Be–Ir pair (neutral atoms, isolated), ΔE = E_pair − ΣE_atom, lowest electronic state identified by scalar-relativistic CCSD(T) (remark: not checked against measurements; lacks spin-orbit coupling, which matters here; less sure, as one determinant describes the pair poorly) => interaction energy (1.6 Å apart) -1.209 eV
Al in Fm-3m, cubic, O hopping between interstitial positions by PBEsol on rescaled r2SCAN geometries (remark: the same calculation in r2SCAN missed its lab check on diffusivities) => migration barrier for diffusion in three dimensions (without zero-point energy) 1.08 eV, migration barrier for diffusion in three dimensions (with zero-point energy from r2SCAN) 1.05 eV
clean Ru(0001) surface, reaction Ru(EtCp)(dmpd) → C14H19Ru* + H* (by C-H scission; Ru(EtCp)(dmpd) = (2,4-dimethylpentadienyl)(ethylcyclopentadienyl)ruthenium) at a full inhibitor layer of butanethiol (bound by BuSH → C4H9S* + ½ H2; 5.7 per nm²), less one molecule per cell,, surface cell area 1.57 nm² by optB88-vdW//r2SCAN+rVV10 (remark: not checked against measurements; a higher saddle may lie on the way) => transition-state energy (relative to the separated reactants) 1.93 eV, activation barrier (from the adsorbed state) 2.75 eV, shift of the transition-state energy by the inhibitor (inhibited less uninhibited surface, each at its best site) 2.98 eV
the gas-phase dissociation CoCp(PH3) → CoCp + PH3 by B2GP-PLYP-D3(BJ)//ωB97X-D3(BJ) (remark: not checked against measurements) => bond dissociation energy at 0 K 1.71 eV
aqueous cleavage of the Zn-O bond of Zn(OH)(H2O)2-OGa(OH)2(H2O) (a cluster model of an oxide of In, Ga, Zn or Sn, such as IGZO or ITO) by H2O2 (keeping its O-O bond), alternative path (not the lowest found) with the incoming ligand adding to the metal first, 3 extra explicit waters, 1 M etchant by LC-ωPBE-D3(BJ)/SMD//B3LYP-D4 (remark: this method missed its lab check; the metal has fewer neighbors than in many solids, so may react far more easily than its film; the metal may hold too few waters; ωB97M-V's barriers on metals are below measured ones; forms with a further bridge, which can be much lower, were left out) => Gibbs energy barrier at 25 °C (largest rise from the reactants or any minimum reached first) 20.1 kJ/mol
gaseous Mo(iPrCp)2H, name: hydridobis(isopropylcyclopentadienyl)molybdenum by B2GP-PLYP-D3(BJ)//ωB97X-D3(BJ) (remark: not checked against measurements; a ground state's spin is unsure) => adiabatic ionization energy (the cation is rearranged) 5.61 eV
reaction MoO2Cl2* + H* → MoO2Cl* + HCl* on Si-terminated tetragonal MoSi2(112) by optB88-vdW//rev-vdW-DF2 (remark: the same calculation in rev-vdW-DF2 missed its lab check; a lower path, on which other bonds change too, may exist; only an estimate, as no saddle converged) => activation barrier from the separately adsorbed reactants 2.35 eV
SrNiIn4 in Cmcm, r2SCAN structure, axes a < c < b by PBEsol + Boltzmann transport with a constant mean free path (remark: the same calculation in r2SCAN missed its lab check) => ordinary weak-field Hall coefficient at 295 K (negative if electron-like) (field along a) -1.51 ×10⁻¹⁰ m³/C, ordinary weak-field Hall coefficient at 295 K (negative if electron-like) (field along b) 0.339 ×10⁻¹⁰ m³/C, ordinary weak-field Hall coefficient at 295 K (negative if electron-like) (field along c) 2.29 ×10⁻¹⁰ m³/C, ordinary weak-field Hall coefficient at 295 K (negative if electron-like) (averaged over directions) 0.372 ×10⁻¹⁰ m³/C
NH2⁺ formation by elimination of neutral Y(NH2)2 from gas-phase Y(NH2)3⁺ by ωB97M-V//ωB97X-D3(BJ) (remark: not checked against measurements) => dissociation energy at 0 K 7.27 eV
gaseous NbOCl2⁻, triplet, anion of: dichlorooxoniobium by ωB97X-D3(BJ) (remark: a ground state's spin is unsure) => Hirshfeld charge on the Nb atom 0.36 e, Hirshfeld charge on the O atom -0.52 e, Hirshfeld charge on each Cl atom -0.42 e, Hirshfeld spin population on the Nb atom 1.87, Hirshfeld spin population on the O atom -0.02, Hirshfeld spin population on each Cl atom 0.07
rock salt GaN with compensating vacancies on 2.08% of the cation sites and compensating vacancies on 2.08% of the N sites, Ga47N47 supercell, zero stress by r2SCAN+rVV10 => effective coordination number of Ga 5.7, mean bond length of Ga 2.092 Å, effective coordination number of N 5.7, mean bond length of N 2.093 Å
Cl loss from SnFCl3⁺ to give SnFCl2⁺ in the gas phase by ωB97M-V//ωB97X-D3(BJ) (remark: not checked against measurements) => dissociation energy at 0 K 1.03 eV
La2Pd2In in P4/mbm, r2SCAN structure by LAK + Boltzmann transport with a constant relaxation time (remark: the same calculation in r2SCAN missed its lab check on Hall coefficients for a constant mean free path; the mean Hall coefficient's sign depends on the scattering that is assumed) => ordinary weak-field Hall coefficient at 295 K (negative if electron-like) (field along a) -0.977 ×10⁻¹⁰ m³/C, ordinary weak-field Hall coefficient at 295 K (negative if electron-like) (field along c) -0.883 ×10⁻¹⁰ m³/C, ordinary weak-field Hall coefficient at 295 K (negative if electron-like) (averaged over directions) -0.946 ×10⁻¹⁰ m³/C
zinc-blende GeSi in F-43m, Ga on Si's site by r2SCAN with HSE06 band edges + a hydrogenic model with r2SCAN's band mass (remark: this method missed its lab check) => transition level above valence band (0/-1) 0.03 eV, transition level below conduction band (0/-1) 1.06 eV
ferroelectric LiTaO3, substitutional B on the Ta site by HSE06 (remark: this charge state isn't settled) => distance from the B atom to its nearest neighbour, O (charge +4) 1.37 Å, displacement of the B atom from the lattice site (charge +4) 1.46 Å, distance from the B atom to its nearest neighbour, O (charge +3) 1.38 Å, displacement of the B atom from the lattice site (charge +3) 1.42 Å, distance from the B atom to its nearest neighbour, O (charge -2) 1.39 Å, displacement of the B atom from the lattice site (charge -2) 1.06 Å
amorphous In-Ga-Zn oxide (In:Ga:Zn = 1:1:4), O atom (bonded to 2 In, 1 Ga and 1 Zn; 3.94 Å from the defect) at interstitial H (charge -1; as a hydroxyl; nearest metals Zn at 2.4 Å, Zn at 2.4 Å, Ga at 3.1 Å, In at 3.4 Å and Ga at 3.4 Å) by LAK on r2SCAN geometries (remark: such values missed their lab check; a learned potential made the glass; metals trap two of the electrons, and in HSE06 such forms are almost never as stable as charge +1; the sign means little, as η is near 1) => quadrupole coupling C_Q of ¹⁷O 2.46 MHz
otherwise clean Al0.5Ga0.5As(110) surface, reaction H* + H* → H2(g) (recombinative desorption) at two bonded surface atoms (Ga-H and As-H), 1.36 nm² supercell by ωB97M-V//r2SCAN+rVV10 (remark: r2SCAN+rVV10 missed its lab check on barriers; a higher saddle may lie on the way; one random arrangement of the alloy) => activation barrier 1.64 eV, reverse barrier (from the adsorbed products) 1.54 eV
interstitial N2 molecule in InGaZnO4 (amorphous), relative to N2 in the gas phase, for E_F at the conduction band minimum by DD-PBE0 (remark: a learned potential made the glass; not checked against measurements; without dispersion) => standard deviation over sites beside voids of the formation energy (charge 0) 0.52 eV
pristine GaAs(110), O atom (bonded to H and C) of intact adsorbed acetic acid, areal coverage of 0.74 per square nanometer by r2SCAN+rVV10 => bond length O-H 0.99 Å, bond length O-C 1.31 Å, height above the adsorbate-free surface's top heavy atom 2.5 Å
CF4 adsorbed on hydroxylated hexagonal La2O3(0001), with 10.0 OH per nm², coverage 0.83 per nm², intact by r2SCAN+rVV10 (remark: one of several forms of this termination; the surface is metastable, as it has a lower form) => net Bader charge on the adsorbate -0.04 e, vacuum level shift on adsorption 0.02 eV
gas-phase dissociative ionization e⁻ + thd → (CH3)3CCCHC(O)C(CH3)3 + O⁺ + 2 e⁻, parent molecule: the neutral radical of the 2,2,6,6-tetramethyl-3,5-heptanedionato ligand by ωB97M-V//ωB97X-D3(BJ) (remark: not checked against measurements) => thermochemical threshold energy at 0 K 19.19 eV
β-Si3N4, defect pair of substitutional O on the N site and substitutional O on the N site, ground-state configuration in each charge state by HSE06 (remark: not checked against measurements) => lowest principal value of the elastic dipole (positive if it expands the crystal) (charge 0) 2.1 eV, middle principal value of the elastic dipole (positive if it expands the crystal) (charge 0) 11.7 eV, highest principal value of the elastic dipole (positive if it expands the crystal) (charge 0) 20.5 eV
Rh(acac)(CO)2 adsorbed on Rh(111) precovered with 10.2 Si per nm², 1.57 nm² cell, acac: acetylacetonate by r2SCAN+rVV10//rev-vdW-DF2 (remark: the same calculation in rev-vdW-DF2 missed its lab check on clean surfaces; the slab's lower magnetic state isn't used; it binds differently on the clean surface) => change in adsorption energy from the clean surface (positive if weaker) 0.26 eV
amorphous Al2O3 with 7.2×10¹⁴ OH/cm², (tert-butyl)phosphine adsorbed, cell footprint 1.11 nm², gas pressure set to 10 Pa by transition-state theory on ωB97M-V//r2SCAN+rVV10 (remark: not checked against measurements; one patch of a glass that a learned potential made; the slab has a lower form) => log10 of the equilibrium fractional coverage by the intact molecule, ignoring reactions (250 °C) -4.8
Ge(100)-p(2×2) (clean, buckled dimers), reacted SiH2I2 (split into H2ISi (on Ge) and I (on Ge)), areal coverage of 0.78 per square nanometer by r2SCAN on r2SCAN+rVV10 geometries (remark: other products may be lower) => shift of the vacuum level by the adsorbate (relative to the adsorbate-free surface) -0.09 eV
hydrogenated amorphous silicon carbonitride (SiCN:H) with 39% H (modelled as Si36N22C28H54), one CO2 molecule, at one cell's bottleneck, in a ring of 12 Si, 5 C and 7 N atoms, centred 1.79 Å from the nearest atom of the undisturbed glass, closest contact O to H 1.99 Å, at the transition state by r2SCAN+rVV10 (remark: the glass is a bond-switching model; for the intact gas, which may also react with the glass) => harmonic wavenumber of the guest with the glass held still (7th highest mode) 220 cm-1, harmonic wavenumber of the guest with the glass held still (8th highest mode) 100 cm-1
clean W(110) surface, reaction HfCp(NMe2)3 → C11H22HfN3* + H* (by C-H scission; HfCp(NMe2)3 = (cyclopentadienyl)tris(dimethylamido)hafnium) at a full inhibitor layer of benzotriazole (bound by benzotriazole → C6H5N3*; 2.0 per nm²), less one molecule per cell,, cell footprint 1.48 nm², gas pressure set to 10 Pa by transition-state theory on r2SCAN+rVV10 (remark: not checked against measurements; with estimated vibrations) => Arrhenius activation energy of the reaction from the adsorbed state (250 °C) 1.12 eV, log10 of the prefactor of the reaction from the adsorbed state in s⁻¹ (250 °C) 13.1, log10 of the rate constant of the reaction from the adsorbed state in s⁻¹ (250 °C) 2.3, log10 of the reverse rate constant in s⁻¹ (250 °C) 0.9, log10 of the reaction probability per collision (250 °C) 0.0
ordered In0.75Al0.25As in P-43m, cubic, substitutional B on the As site, ordered alloy, chemical potentials referenced to the elemental phases by r2SCAN+rVV10 with HSE06 band edges (remark: not checked against measurements) => formation energy with Fermi level in mid gap 3.44 eV, most stable charge with Fermi level in mid gap -2 e
oxygen-assisted activation HF* + O* → OH* + F* on Mo(110) precovered with 6.2 O per nm², supercell area of 1.12 nm² by harmonic transition-state theory on optB88-vdW//rev-vdW-DF2 (remark: the same calculation in rev-vdW-DF2 missed its lab check on clean surfaces' barriers) => log10 of the forward rate constant in s⁻¹ (200 °C, per site at unit coverages) 12.7, log10 of the forward rate constant in s⁻¹ (300 °C, per site at unit coverages) 12.8, log10 of the forward rate constant in s⁻¹ (400 °C, per site at unit coverages) 12.8, log10 of the backward rate constant in s⁻¹ (300 °C, per site at unit coverages) 7.3
ordered In0.125Al0.875N in Cm, monoclinic, As at an interstitial site, ordered alloy by HSE06 (remark: a lower state may be missing; this method missed its lab check) => lowest stable charge -1 e
interstitial O atom in the vicinity of the a-Al2O3/a-InGaZn4O7 interface, amorphous Al2O3 layer, 2.3 Å away from interface 2, bonded to 3 aluminum atom(s) when the charge is 0 and 3 when it is -2 by HSE06 (remark: one site in one model; a metastable level; the defect moves or rebonds away from this site; not converged with the cell's size; this method missed its lab check; includes rebonding) => mass-weighted displacement ΔQ between the charge states (0/-1) 12.6 amu^½ Å
transition state in the aqueous oxidation of the Si-Si bond of SiH(SiH3)2-SiH3 (a cluster model of silicon) by H2O2 with HCl, 3 further explicit waters, etchant at 1 mol/L, its parts already together, one-step oxidation; at this point: 2 Si-O bonds form, Si-Si breaks, O-O breaks and H transfer by ωB97M-V/SMD//B3LYP-D4 => Si-Si Wiberg bond order (bond to the leaving group) 0.76, intrinsic atomic orbital charge on the central Si 0.04 e, intrinsic atomic orbital charge on the leaving Si 0.55 e, Si-O Wiberg bond order (forming bond) 0.16